Simulation summary

DFT-LDA predicts that Fe3Ni2 [C2/m] (remark: doubtful: it includes the strain energy of another functional's geometry) has a ΔHf of 0.1 eV atom⁻¹.
PBE0 predicts that a vanadium substitutional on zirconium in barium zirconium titanium oxide Ba2ZrTiO6 [Fm-3m] (substitution level 1/4) has a calculated HOMO-LUMO gap of 3.286 eV, a cell spin magnetic moment of 1 μB and a highest spin magnetic moment among all atomic sites of 0.719 μB.
PET-OMat-S (machine-learned potential) predicts that the neutral V_Al defect (site 6 of 6) in Al3N2P [P3m1] (relative to the pure elements, supercell of 36 atoms) has an E_f of 0.7 eV.
DFT (PBEsol) gives the N_O defect (site 1 of 5) in barium scandium tantalum oxide Ba2ScTaO6 [Pmm2] (substitution level 1/24) (remark: doubtful) a cell spin magnetic moment of 0.384 μB and a highest spin magnetic moment among all atomic sites of 0.095 μB.
optB88-vdW predicts that InAlSc2Y2N6 [C2] (remark: doubtful: it includes the strain energy of another functional's geometry) has a ΔHf of -1.5 eV atom⁻¹.
PBE+D3(BJ) predicts that a sheet of LaYTe6 [Amm2] (2 layers) has a vacuum work function of 4.8 eV.
rev-vdW-DF2 predicts that a 2D sheet of hafnium zirconium selenide Hf2ZrSe6 [C2/m] (1 layer thick) has a calculated direct gap Eg,dir of 0.537 eV.
rVV10 predicts that Sb2Ge2Se5 [P-3m1] has a second-order elastic constant C44 of 29.01 GPa, a highest zone-center phonon frequency of the computed cell of 192.1 1/cm and a Hill-averaged Poisson ratio of 0.237.
SevenNet-l3i5 (machine-learned potential) gives Nb2Zr4CN5 [P3m1] (far configuration) a pairwise interaction energy ΔE_int (positive = repulsive) of -0.792 eV.
rSCAN gives the neutral V_Nb defect in potassium tantalum niobium oxide K2TaNbO6 [Fm-3m] (relative to the pure elements, supercell of 40 atoms) (remark: doubtful: it includes the strain energy of another functional's geometry) an E_f of 18.9 eV.
DFT (PBE) predicts that the Ta_Nb defect (site 1 of 2) in hafnium niobium carbide Hf2Nb4C5 [C2] (substitution level 1/12) has an a-axis length of 5.577 Å, a unit cell dimension b of 9.564 Å, a lattice constant c of 5.568 Å, an average of the 5 shortest interatomic distances from the doping site of 2.219 Å and a relative change in volume per atom of -0.036 %.
rev-vdW-DF2 gives Nb5TaAs3P3 [Cm] an average DOS within approximately ±0.4 eV of the Fermi level of 0.268 states/eV per atom.
revTPSS gives In4Ga4AsP7 [Pm] an electron band mass of 0.07 m_e.
PW91 predicts that F substituting for O in CaRh2O4 [Fd-3m] (12.5% F) has a cell spin magnetic moment of 1 μB and a highest spin magnetic moment among all atomic sites of 0.670 μB.
DFT (PBEsol) predicts that a (11-20)-oriented surface of L11 CoPt [R-3m] (5.4 Å thick film) has a vacuum work function of 5.0 eV.
HSE06 hybrid DFT predicts that a (11-20)-oriented surface of AlGa2B2P5 [R3m] (7.2 Å thick film) has a CBM depth below vacuum of 4.1 eV.